W (tungsten) (P6₃/mmc) by DFT-PBE => theoretical density 18.45 g/cm3, average distance from each atom to its closest neighbor 2.778 Å, lattice parameter a 2.778 Å, lattice constant c 4.950 Å, average W-site bond length (12 nearest neighbors) 2.864 Å; vs experimental value: W (Im-3m): density 19.3 g/cm³ (bulk)
PtSbSe₃ (C2/m), on the lattice of PtSbTe3 by rev-vdW-DF2 => average distance from each atom to its closest neighbor 2.643 Å, average first-shell bond length around the Se site 2.863 Å
Hf3Zr3SiN7 (I4mm) by DFT-PBE => E_form -1.42 eV per atom
Zr₂TaC₃ (P3̄m1) by DFT (LDA) => theoretical energy band gap 0.00 eV